Formula, Space group, Theory, Bulk modulus [GPa]
CdCu₄Zr, F4̄3m, GGA-PBEsol, 147
ZrWMn4, F-43m, SevenNet-l3i5 (machine-learned potential), 236
ScRh, P4/mmm, GGA-PBEsol, 154
MnLiNa₂H₆, P3̄m1, GGA-PBEsol, 18
Al₆P₄SbAs, C222, GFN1-xTB (tight binding), 69
Co₂CrV₅Mo₄, C2/m, r²SCAN, 244
ordered Cs₀.₅Rb₁.₅PBr₅, Pmm2, GGA-PBEsol, 11
MoCs₂I₆, P3̄m1, SevenNet-0 (machine-learned potential), 7